Relaxed structures from a DFT study of these cases:
- Ti on Ga's site with added H near the interface of amorphous Al2O3 on β-Ga2O3(-201)
- Ti on Ga's site near the interface of amorphous Al2O3 on β-Ga2O3(-201)

They can include metastable forms and reference structures, such as a clean host or a free molecule. Learned potentials proposed many of the starting structures, and made any amorphous part.

A periodic cell (Al48Ga59HO162Ti), relaxed in HSE06:
271
Lattice="10.5862 0 0 0.3246 10.5813 0 0 0 25.3893" pbc="T T T"
Al 0.455 9.937 0.03
Ga 5.962 8.686 0.117
Ga 3.666 6.661 0.218
Ga 7.827 0.146 0.424
Ga 9.868 2.256 0.351
Ga 1.676 4.24 0.437
O 3.365 4.857 0.816
O 5.438 6.945 0.773
O 7.597 9.079 1.03
O 0.978 2.673 1.079
O 0.386 5.517 1.069
O 4.755 9.957 1.104
O 9.586 0.469 1.177
O 3.878 1.914 1.238
O 6.202 4.013 1.157
O 8.377 6.129 1.164
O 6.645 1.433 1.266
O 2.602 7.694 1.289
O 10.478 8.496 1.317
O 1.838 10.431 1.32
O 8.809 3.383 1.42
Ga 6.448 5.888 2.007
Ga 4.332 3.762 2.076
Ga 2.066 1.606 2.229
Ga 1.029 7.194 2.249
Ga 8.681 8.031 2.184
Ga 3.205 9.281 2.162
Ga 5.061 0.798 2.416
Ga 7.261 2.901 2.481
Ga 9.368 4.947 2.478
Ga 10.835 10.114 2.63
O 4.931 5.313 3.105
O 7.107 7.366 3.143
O 2.752 3.217 3.155
O 3.309 0.399 3.291
O 5.498 2.528 3.337
O 9.877 6.717 3.254
O 7.659 4.636 3.365
O 2.067 6.028 3.418
O 4.284 8.187 3.406
O 1.476 8.837 3.407
O 0.612 1.084 3.484
O 9.245 9.458 3.452
O 6.447 10.259 3.511
O 8.316 1.769 3.607
O 10.513 3.932 3.573
Ga 3.78 6.495 3.937
Ga 5.979 8.539 4.008
Ga 1.65 4.361 4.065
Ga 7.782 0.107 4.161
Ga 9.998 2.27 4.154
Ga 3.191 0.542 5.148
Ga 9.734 6.882 5.126
Ga 5.38 2.648 5.199
Ga 7.559 4.764 5.215
Ga 1.385 8.949 5.251
O 4.894 0.962 5.715
O 9.261 5.206 5.728
O 0.834 7.268 5.697
O 3.077 9.447 5.704
O 7.074 3.08 5.757
O 3.677 6.595 5.838
O 1.495 4.487 5.933
O 5.861 8.706 5.894
O 7.685 0.257 6.004
O 2.062 1.726 5.973
O 9.87 2.389 6.005
O 4.227 3.836 5.956
O 6.414 5.957 5.961
O 8.597 8.055 5.954
O 10.805 10.152 6.016
Ga 4.848 5.386 6.94
Ga 1.887 6.231 6.916
Ga 4.102 8.364 6.896
Ga 0.501 1.149 6.988
Ga 8.103 2.03 7.031
Ga 2.678 3.257 6.984
Ga 10.283 4.151 7.002
Ga 7.049 7.49 6.967
Ga 9.217 9.59 6.988
Ga 6.248 10.49 6.987
O 2.463 7.848 7.788
O 9.315 0.779 8.02
O 6.537 1.454 8.005
O 0.913 2.916 8.01
O 8.722 3.581 8.014
O 3.095 5.046 7.983
O 0.343 5.679 7.995
O 5.258 7.135 7.97
O 7.445 9.234 8.005
O 4.697 9.899 7.964
O 1.546 0.095 8.223
O 3.728 2.197 8.214
O 5.886 4.326 8.223
O 8.078 6.418 8.222
O 10.237 8.518 8.224
Ga 1.353 8.988 8.683
Ga 3.248 0.516 8.779
Ga 5.403 2.653 8.805
Ga 7.569 4.761 8.819
Ga 9.767 6.84 8.815
H 3.059 7.232 9.811
Ga 5.188 7.235 9.833
Ga 9.232 0.877 9.882
Ga 0.808 3.034 9.88
Ga 2.997 5.161 9.851
Ga 7.368 9.349 9.879
O 0.346 1.327 10.415
O 2.518 3.46 10.395
O 4.706 5.559 10.45
O 6.886 7.66 10.414
O 9.076 9.771 10.425
O 3.154 0.651 10.636
O 1.332 9.007 10.563
O 5.923 0.001 10.651
O 8.074 2.08 10.65
O 5.32 2.756 10.672
O 10.212 4.189 10.677
O 7.487 4.866 10.688
O 9.656 6.958 10.677
O 4.235 8.549 10.724
O 1.722 6.132 10.797
Ti 2.594 7.755 11.366
Ga 1.404 0.268 11.645
Ga 6.528 1.524 11.664
Ga 3.543 2.42 11.662
Ga 8.675 3.614 11.674
Ga 5.713 4.513 11.727
Ga 7.884 6.617 11.714
Ga 10.095 8.682 11.692
Ga 4.716 10.064 11.729
Ga 0.189 5.707 11.799
O 2.895 9.595 12.637
O 10.736 10.257 12.595
O 4.753 1.176 12.746
O 2.01 1.799 12.65
O 4.132 3.954 12.672
O 6.327 6.058 12.712
O 8.528 8.152 12.676
O 6.944 3.275 12.754
O 9.1 5.388 12.812
O 0.656 7.503 12.786
O 7.551 0.428 12.865
O 9.728 2.544 12.861
O 1.285 4.638 12.939
O 3.488 6.822 12.869
O 5.719 8.918 12.908
Ga 9.254 0.86 13.363
Ga 0.833 2.956 13.43
Ga 2.963 5.141 13.462
Ga 5.172 7.269 13.47
Ga 7.404 9.337 13.454
Al 2.787 9.709 14.406
Al 4.673 1.194 14.555
Al 6.9 3.357 14.556
Al 9.141 5.475 14.636
Al 0.557 7.628 14.591
O 4.436 10.138 14.946
O 6.306 1.739 15.019
O 1.299 0.219 15.142
O 8.554 3.851 15.1
O 0.19 5.966 15.137
O 2.165 8.215 15.144
O 9.097 0.952 15.198
O 5.679 4.508 15.223
O 0.746 2.876 15.252
O 2.899 5.051 15.273
O 8.015 6.661 15.336
O 5.334 7.352 15.318
O 7.279 9.473 15.288
O 3.531 2.295 15.382
O 9.987 8.74 15.407
Al 6.436 6.054 15.932
Al 1.864 1.676 16.023
Al 7.318 0.652 16.129
Al 4.066 3.889 16.115
Al 9.657 2.708 16.234
Al 5.562 9.034 16.174
Al 10.501 10.333 16.188
Al 8.46 8.283 16.446
Al 1.373 5.152 16.459
Al 2.341 8.298 16.948
O 5.636 0.108 17.062
O 0.111 1.343 17.139
O 7.982 2.234 17.082
O 10.496 4.158 17.197
O 3.949 9.024 17.259
O 8.725 10.187 17.254
O 2.668 4.181 17.437
O 6.93 5.235 17.405
O 1.512 6.777 17.354
O 6.746 8.061 17.35
O 1.042 9.434 17.458
O 2.603 1.003 17.556
O 5.099 3.51 17.68
O 9.31 7.182 17.718
Al 4.092 0.112 17.924
Al 6.978 3.391 18.095
Al 1.078 0.399 18.297
Al 8.205 5.937 18.372
Al 3.819 4.111 18.738
Al 0.334 7.414 18.698
Al 7.792 0.529 18.828
Al 10.217 4.098 18.925
O 8.466 4.247 18.983
Al 6.625 8.26 19.122
O 6.621 1.903 19.174
O 10.699 5.738 19.564
O 2.098 7.892 19.642
O 4.361 0.43 19.67
O 4.171 5.555 19.677
O 7.475 6.795 19.731
O 4.918 8.333 19.718
O 7.542 9.622 19.712
O 9.134 0.675 19.906
O 0.454 2.866 19.87
O 10.3 8.576 19.929
O 1.157 0.161 19.966
O 3.478 2.931 20.007
Al 3.605 7.169 20.127
Al 5.209 2.055 20.282
Al 1.929 3.06 20.826
Al 4.406 9.703 20.802
Al 10.52 1.265 20.912
Al 1.225 9.091 20.856
Al 9.055 9.595 20.871
O 5.8 3.708 20.978
Al 0.317 5.812 21.311
Al 5.024 5.29 21.351
Al 7.981 6.486 21.403
O 1.657 4.651 21.674
O 9.232 5.227 21.844
O 4.088 6.854 21.809
O 2.909 9.417 21.773
O 8.641 8.021 21.926
O 10.593 10.23 21.928
O 5.397 1.463 21.978
O 1.56 1.818 21.962
O 0.894 7.311 22.011
O 6.402 6.231 22.084
O 5.534 9.312 22.089
O 9.485 2.199 22.248
O 8.138 10.528 22.336
Al 6.152 0.059 22.753
Al 5.598 3.124 22.765
O 4.28 4.399 22.772
Al 5.477 7.639 22.828
Al 8.88 3.725 22.906
Al 9.256 0.636 23.22
Al 2.639 4.754 23.172
O 7.182 3.687 23.495
Al 3.095 9.404 23.561
Al 1.725 1.715 23.683
Al 0.967 7.365 23.741
Al 8.618 8.297 23.67
O 6.91 7.967 23.989
O 3.042 0.526 24.106
O 2.044 3.405 24.151
O 2.185 6.127 24.217
O 9.853 7.04 24.245
O 4.259 8.154 24.189
O 1.519 8.945 24.269
O 0.228 1.022 24.365
O 5.263 2.407 24.409
O 9.733 4.144 24.417
O 9.409 9.723 24.411
O 6.184 10.492 24.505
O 8.252 1.666 24.687
Al 4.479 0.965 25.148
Al 6.809 2.868 25.149
Al 9.57 5.656 25.299

A periodic cell (Al48Ga59HO162Ti, charge -1, net moment 1 μB), relaxed in HSE06:
271
Lattice="10.5862 0 0 0.3246 10.5813 0 0 0 25.3893" pbc="T T T"
Al 0.458 9.927 0.041
Ga 5.962 8.681 0.12
Ga 3.666 6.653 0.227
Ga 7.831 0.139 0.426
Ga 9.871 2.238 0.358
Ga 1.678 4.229 0.45
O 3.369 4.847 0.806
O 5.441 6.935 0.761
O 7.605 9.068 1.017
O 0.981 2.655 1.071
O 0.39 5.506 1.063
O 4.758 9.952 1.098
O 9.59 0.458 1.179
O 3.882 1.906 1.233
O 6.2 4.008 1.152
O 8.381 6.12 1.154
O 6.65 1.429 1.251
O 2.599 7.693 1.284
O 10.484 8.489 1.317
O 1.84 10.421 1.322
O 8.798 3.377 1.391
Ga 6.449 5.879 2.005
Ga 4.336 3.753 2.075
Ga 2.068 1.596 2.235
Ga 8.684 8.023 2.187
Ga 3.207 9.273 2.172
Ga 1.033 7.194 2.264
Ga 5.061 0.791 2.417
Ga 7.265 2.891 2.479
Ga 9.366 4.94 2.472
Ga 10.84 10.103 2.645
O 2.748 3.213 3.134
O 4.93 5.307 3.09
O 7.107 7.36 3.126
O 9.877 6.708 3.249
O 3.312 0.391 3.289
O 5.504 2.515 3.325
O 7.662 4.623 3.351
O 2.076 6.012 3.395
O 4.295 8.172 3.383
O 1.479 8.827 3.42
O 9.243 9.45 3.444
O 0.614 1.079 3.479
O 10.513 3.911 3.542
O 6.46 10.248 3.485
O 8.326 1.753 3.587
Ga 3.782 6.486 3.937
Ga 5.983 8.533 4.006
Ga 1.645 4.352 4.058
Ga 7.784 0.099 4.167
Ga 10 2.261 4.162
Ga 9.737 6.865 5.132
Ga 3.2 0.526 5.156
Ga 5.394 2.629 5.193
Ga 7.565 4.742 5.209
Ga 1.399 8.924 5.286
O 4.91 0.94 5.696
O 7.093 3.052 5.733
O 9.269 5.181 5.707
O 0.845 7.233 5.678
O 3.102 9.424 5.685
O 3.673 6.59 5.822
O 4.237 3.822 5.902
O 1.472 4.464 5.905
O 6.416 5.938 5.915
O 5.875 8.713 5.871
O 7.692 0.247 6.001
O 2.065 1.709 5.966
O 9.87 2.372 6.003
O 8.603 8.04 5.951
O 10.808 10.139 6.011
Ga 4.849 5.371 6.918
Ga 1.896 6.207 6.926
Ga 4.112 8.343 6.908
Ga 0.506 1.135 7
Ga 8.103 2.021 7.039
Ga 2.689 3.251 6.971
Ga 10.285 4.134 7.001
Ga 7.043 7.47 6.962
Ga 9.222 9.575 7
Ga 6.255 10.475 6.988
O 2.423 7.875 7.749
O 3.095 4.956 7.901
O 5.324 7.125 7.903
O 9.314 0.769 8.017
O 6.532 1.45 7.999
O 0.912 2.897 7.999
O 8.713 3.578 8.007
O 0.344 5.664 7.985
O 7.452 9.224 7.996
O 4.701 9.885 7.958
O 1.547 0.077 8.226
O 3.736 2.169 8.194
O 5.89 4.311 8.206
O 8.095 6.402 8.208
O 10.246 8.51 8.231
Ga 1.357 8.977 8.749
Ga 3.248 0.498 8.778
Ga 5.393 2.65 8.812
Ga 7.56 4.763 8.828
Ga 9.776 6.83 8.811
H 3.448 6.814 9.282
Ga 3.056 5.285 9.833
Ga 5.023 7.169 9.825
Ga 9.217 0.876 9.88
Ga 0.854 3.057 9.869
Ga 7.321 9.288 9.871
O 0.326 1.363 10.408
O 2.548 3.536 10.382
O 6.783 7.62 10.405
O 9.02 9.778 10.418
O 3.128 0.661 10.63
O 4.793 5.453 10.562
O 1.246 9.094 10.613
O 6.216 10.538 10.643
O 8.064 2.072 10.665
O 5.315 2.709 10.676
O 10.235 4.193 10.663
O 7.525 4.86 10.695
O 9.636 6.974 10.67
O 4.072 8.504 10.721
O 1.743 6.259 10.763
Ga 1.365 0.293 11.635
Ga 6.499 1.486 11.646
Ga 3.537 2.432 11.638
Ga 8.691 3.622 11.66
Ga 0.226 5.722 11.733
Ga 7.859 6.615 11.687
Ti 2.45 7.86 11.703
Ga 10.061 8.715 11.675
Ga 4.666 10.008 11.679
Ga 5.733 4.482 11.809
O 1.986 1.832 12.627
O 10.699 10.284 12.614
O 4.742 1.151 12.735
O 8.493 8.162 12.654
O 2.885 9.685 12.711
O 6.948 3.269 12.771
O 4.146 3.889 12.756
O 9.127 5.396 12.797
O 6.377 6.035 12.797
O 0.613 7.529 12.833
O 7.521 0.437 12.882
O 9.711 2.567 12.878
O 1.291 4.667 12.932
O 5.682 8.908 12.913
O 3.487 6.81 13.018
Ga 9.222 0.885 13.369
Ga 0.822 2.985 13.42
Ga 7.369 9.339 13.442
Ga 2.978 5.104 13.486
Ga 5.194 7.248 13.493
Al 4.665 1.207 14.528
Al 2.789 9.745 14.463
Al 6.896 3.36 14.563
Al 9.145 5.485 14.609
Al 0.544 7.64 14.625
O 6.292 1.747 15.034
O 4.443 10.158 14.991
O 8.547 3.869 15.109
O 1.285 0.242 15.183
O 9.086 0.972 15.212
O 5.675 4.506 15.247
O 0.185 5.974 15.159
O 2.152 8.243 15.175
O 0.737 2.894 15.252
O 2.885 5.032 15.303
O 5.35 7.358 15.35
O 7.274 9.48 15.289
O 3.526 2.294 15.395
O 8.027 6.665 15.353
O 9.98 8.755 15.433
Al 6.445 6.05 15.932
Al 1.856 1.706 16.038
Al 7.31 0.66 16.134
Al 4.063 3.884 16.129
Al 9.646 2.723 16.232
Al 5.57 9.042 16.185
Al 10.495 10.353 16.2
Al 8.457 8.286 16.448
Al 1.367 5.153 16.466
Al 2.337 8.308 16.973
O 5.651 0.109 17.097
O 7.974 2.249 17.091
O 0.103 1.364 17.158
O 10.489 4.165 17.208
O 3.947 9.033 17.281
O 8.723 10.204 17.264
O 6.924 5.243 17.419
O 1.512 6.782 17.37
O 6.759 8.076 17.367
O 2.652 4.17 17.465
O 1.036 9.445 17.48
O 2.601 1.019 17.572
O 5.093 3.511 17.7
O 9.312 7.189 17.732
Al 4.091 0.124 17.926
Al 6.975 3.4 18.103
Al 1.075 0.413 18.305
Al 8.203 5.945 18.376
Al 0.33 7.418 18.704
Al 7.789 0.535 18.83
Al 3.811 4.112 18.752
Al 10.215 4.104 18.933
O 8.464 4.258 18.996
Al 6.63 8.271 19.13
O 6.624 1.913 19.188
O 10.703 5.742 19.574
O 4.361 0.437 19.677
O 4.169 5.558 19.688
O 7.476 6.802 19.739
O 2.104 7.902 19.651
O 4.923 8.336 19.727
O 7.545 9.63 19.726
O 9.134 0.68 19.91
O 0.452 2.873 19.882
O 10.303 8.58 19.939
O 1.158 0.17 19.975
O 3.479 2.935 20.026
Al 3.609 7.174 20.133
Al 5.209 2.06 20.289
Al 1.928 3.063 20.838
Al 4.408 9.708 20.805
Al 10.518 1.269 20.918
Al 1.228 9.099 20.861
Al 9.057 9.601 20.877
O 5.802 3.713 20.987
Al 0.319 5.815 21.319
Al 5.024 5.293 21.359
Al 7.982 6.489 21.408
O 1.659 4.654 21.684
O 9.232 5.229 21.845
O 4.091 6.858 21.815
O 2.912 9.422 21.779
O 8.645 8.023 21.933
O 10.596 10.233 21.932
O 5.402 1.466 21.982
O 1.561 1.82 21.971
O 0.898 7.313 22.017
O 6.404 6.233 22.089
O 5.54 9.315 22.089
O 9.486 2.199 22.249
O 8.142 10.531 22.338
Al 6.157 0.06 22.755
Al 5.603 3.125 22.773
O 4.283 4.402 22.781
Al 5.48 7.643 22.832
Al 8.883 3.725 22.907
Al 9.259 0.636 23.228
Al 2.643 4.754 23.183
O 7.188 3.685 23.499
Al 3.099 9.407 23.567
Al 1.728 1.714 23.693
Al 0.972 7.366 23.746
Al 8.622 8.292 23.678
O 6.913 7.965 23.988
O 3.047 0.528 24.108
O 2.048 3.404 24.156
O 2.193 6.133 24.217
O 9.859 7.037 24.246
O 4.264 8.161 24.188
O 1.523 8.946 24.27
O 0.232 1.016 24.367
O 5.272 2.404 24.411
O 9.745 4.146 24.404
O 9.417 9.717 24.41
O 6.188 10.488 24.502
O 8.26 1.654 24.678
Al 4.488 0.96 25.152
Al 6.82 2.861 25.157
Al 9.578 5.648 25.297

A periodic cell (Al48Ga59HO162Ti, charge -2), relaxed in HSE06:
271
Lattice="10.5862 0 0 0.3246 10.5813 0 0 0 25.3893" pbc="T T T"
Al 0.459 9.92 0.036
Ga 5.962 8.679 0.114
Ga 3.671 6.641 0.227
Ga 7.829 0.139 0.419
Ga 9.871 2.23 0.355
Ga 1.682 4.218 0.454
O 5.446 6.932 0.741
O 3.377 4.837 0.783
O 0.399 5.502 1.042
O 7.611 9.063 0.996
O 0.983 2.641 1.053
O 6.203 4.005 1.136
O 8.387 6.118 1.135
O 4.761 9.951 1.075
O 9.587 0.456 1.164
O 6.653 1.431 1.227
O 3.884 1.899 1.219
O 2.599 7.693 1.261
O 10.487 8.492 1.296
O 1.839 10.418 1.305
O 8.794 3.376 1.367
Ga 6.451 5.877 1.996
Ga 4.338 3.75 2.069
Ga 2.069 1.591 2.229
Ga 8.685 8.021 2.179
Ga 3.207 9.268 2.162
Ga 1.035 7.191 2.251
Ga 5.058 0.787 2.413
Ga 7.265 2.891 2.472
Ga 9.367 4.941 2.464
Ga 10.839 10.102 2.638
O 2.746 3.212 3.116
O 4.932 5.305 3.077
O 7.109 7.358 3.112
O 9.881 6.709 3.234
O 3.311 0.384 3.277
O 5.506 2.511 3.313
O 7.663 4.622 3.34
O 2.078 6.013 3.387
O 4.293 8.171 3.375
O 1.483 8.824 3.404
O 9.244 9.448 3.433
O 0.614 1.076 3.47
O 10.515 3.911 3.532
O 6.458 10.244 3.477
O 8.326 1.752 3.576
Ga 3.786 6.482 3.939
Ga 5.983 8.526 4.007
Ga 1.649 4.351 4.058
Ga 7.783 0.096 4.164
Ga 10 2.261 4.16
Ga 3.197 0.529 5.146
Ga 9.734 6.869 5.12
Ga 5.392 2.628 5.185
Ga 7.566 4.745 5.201
Ga 1.396 8.926 5.267
O 4.905 0.941 5.704
O 7.088 3.057 5.74
O 9.269 5.186 5.715
O 0.841 7.24 5.684
O 3.095 9.428 5.691
O 3.671 6.593 5.833
O 4.235 3.821 5.909
O 1.472 4.47 5.913
O 6.418 5.94 5.926
O 5.868 8.712 5.88
O 7.689 0.249 6.003
O 2.064 1.71 5.968
O 9.867 2.375 6.005
O 8.602 8.041 5.957
O 10.81 10.138 6.014
Ga 4.851 5.368 6.914
Ga 1.896 6.21 6.923
Ga 4.109 8.345 6.907
Ga 0.504 1.137 6.989
Ga 8.1 2.022 7.038
Ga 2.688 3.251 6.969
Ga 10.286 4.138 7.002
Ga 7.043 7.471 6.961
Ga 9.22 9.577 6.99
Ga 6.25 10.474 6.99
O 2.427 7.872 7.768
O 3.097 4.96 7.917
O 5.319 7.123 7.923
O 9.313 0.768 8.02
O 6.535 1.444 8.016
O 0.913 2.9 8.004
O 8.72 3.574 8.026
O 0.354 5.663 8.01
O 7.45 9.223 8.003
O 4.7 9.877 7.982
O 1.536 0.092 8.245
O 3.725 2.179 8.222
O 5.883 4.319 8.228
O 8.086 6.412 8.235
O 10.233 8.52 8.25
Ga 1.348 8.987 8.73
Ga 3.245 0.5 8.781
Ga 5.395 2.648 8.815
Ga 7.563 4.76 8.831
Ga 9.775 6.832 8.813
H 3.424 6.835 9.343
Ga 3.063 5.273 9.826
Ga 5.035 7.158 9.821
Ga 9.215 0.878 9.872
Ga 0.848 3.061 9.863
Ga 7.321 9.292 9.866
O 0.319 1.371 10.43
O 2.536 3.543 10.415
O 6.777 7.631 10.437
O 9.017 9.783 10.44
O 4.789 5.456 10.58
O 1.268 9.072 10.615
O 3.125 0.646 10.651
O 8.066 2.069 10.682
O 5.312 2.71 10.694
O 10.241 4.199 10.687
O 7.524 4.864 10.714
O 9.651 6.975 10.689
O 6.212 10.531 10.664
O 1.767 6.268 10.831
O 4.067 8.477 10.782
Ga 1.362 0.294 11.636
Ga 6.5 1.486 11.647
Ga 3.535 2.433 11.649
Ga 8.689 3.619 11.66
Ga 7.858 6.616 11.698
Ti 2.47 7.846 11.663
Ga 10.063 8.716 11.679
Ga 4.669 10.021 11.697
Ga 5.737 4.477 11.814
Ga 0.213 5.721 11.752
O 10.698 10.285 12.62
O 1.991 1.819 12.654
O 8.504 8.158 12.677
O 2.849 9.636 12.72
O 4.731 1.145 12.752
O 6.949 3.271 12.785
O 4.147 3.891 12.774
O 9.131 5.41 12.818
O 6.374 6.034 12.815
O 0.654 7.558 12.843
O 7.513 0.441 12.898
O 9.705 2.575 12.895
O 5.676 8.914 12.931
O 1.283 4.671 12.951
O 3.48 6.818 13.013
Ga 9.219 0.887 13.366
Ga 0.822 2.982 13.421
Ga 7.372 9.339 13.444
Ga 2.974 5.109 13.486
Ga 5.19 7.25 13.496
Al 4.66 1.208 14.54
Al 2.779 9.738 14.471
Al 6.893 3.365 14.572
Al 9.142 5.491 14.623
Al 0.55 7.646 14.632
O 6.286 1.752 15.045
O 4.431 10.16 14.996
O 8.543 3.875 15.123
O 1.279 0.24 15.187
O 9.083 0.974 15.213
O 0.183 5.982 15.166
O 2.154 8.239 15.195
O 0.735 2.896 15.257
O 5.672 4.509 15.257
O 2.884 5.039 15.305
O 7.27 9.481 15.293
O 3.522 2.296 15.404
O 8.022 6.669 15.364
O 5.342 7.359 15.355
O 9.979 8.756 15.437
Al 6.439 6.054 15.94
Al 1.851 1.706 16.041
Al 7.308 0.66 16.133
Al 4.06 3.887 16.131
Al 9.645 2.724 16.234
Al 5.566 9.043 16.188
Al 10.492 10.355 16.2
Al 1.366 5.155 16.468
Al 8.454 8.288 16.451
Al 2.334 8.309 16.991
O 5.644 0.11 17.093
O 7.974 2.249 17.094
O 0.099 1.366 17.159
O 10.489 4.168 17.209
O 3.944 9.035 17.286
O 8.721 10.204 17.262
O 6.919 5.245 17.426
O 1.508 6.78 17.374
O 6.756 8.078 17.369
O 2.652 4.172 17.466
O 1.031 9.449 17.481
O 2.595 1.019 17.573
O 5.092 3.508 17.702
O 9.309 7.189 17.733
Al 4.086 0.125 17.926
Al 6.974 3.4 18.108
Al 1.067 0.416 18.308
Al 8.202 5.945 18.38
Al 0.327 7.417 18.707
Al 7.795 0.537 18.829
Al 3.811 4.112 18.753
Al 10.217 4.105 18.934
O 8.465 4.257 18.994
Al 6.63 8.274 19.133
O 6.626 1.91 19.185
O 10.703 5.743 19.573
O 2.107 7.905 19.637
O 4.36 0.44 19.672
O 4.168 5.562 19.677
O 7.477 6.806 19.739
O 4.922 8.34 19.716
O 7.55 9.633 19.719
O 9.147 0.682 19.894
O 0.458 2.872 19.873
O 10.303 8.582 19.933
O 1.165 0.168 19.974
O 3.476 2.934 20.022
Al 3.61 7.178 20.128
Al 5.209 2.062 20.283
Al 1.928 3.064 20.839
Al 4.412 9.71 20.801
Al 10.524 1.267 20.919
Al 1.228 9.096 20.863
Al 9.06 9.604 20.879
O 5.802 3.716 20.969
Al 0.319 5.816 21.321
Al 5.024 5.295 21.353
Al 7.983 6.493 21.411
O 1.659 4.656 21.677
O 9.231 5.23 21.831
O 4.096 6.86 21.803
O 2.918 9.42 21.77
O 8.647 8.027 21.93
O 10.598 10.231 21.922
O 5.402 1.467 21.968
O 1.56 1.818 21.965
O 0.9 7.321 22.002
O 6.403 6.232 22.082
O 5.558 9.313 22.065
O 9.489 2.199 22.232
O 8.147 10.546 22.313
Al 6.164 0.063 22.743
Al 5.603 3.123 22.767
O 4.281 4.397 22.763
Al 5.483 7.649 22.828
Al 8.883 3.721 22.898
Al 9.258 0.639 23.227
Al 2.644 4.75 23.182
O 7.188 3.682 23.481
Al 3.102 9.409 23.564
Al 1.73 1.712 23.692
Al 0.978 7.365 23.738
Al 8.626 8.283 23.682
O 6.916 7.963 23.976
O 3.053 0.53 24.092
O 2.051 3.399 24.146
O 2.2 6.138 24.191
O 9.864 7.03 24.228
O 4.272 8.173 24.165
O 1.523 8.949 24.251
O 0.232 1.01 24.35
O 5.275 2.401 24.396
O 9.75 4.149 24.38
O 9.418 9.714 24.391
O 6.193 10.488 24.483
O 8.264 1.649 24.654
Al 4.495 0.954 25.147
Al 6.823 2.858 25.153
Al 9.584 5.641 25.287
